Computed values

wurtzite gallium nitride (P6$_{3}$mc), V$_{Ga}$ defect, charge -1, spin 1, about Cs symmetry, nucleus: Ga with 4 N at 1.92 to 1.95 Å, 1.93 Å from the atom with the most spin, mean of 2 alike | DFT-HSE06 (remark: the isotropic part lacks core polarization) | Fermi contact term for ⁶⁹Ga -48.8 MHz | Ga-69 dipolar hyperfine constant A$_{dip}$ (A∥ = A$_{iso}$ + 2A_dip) 1.68 MHz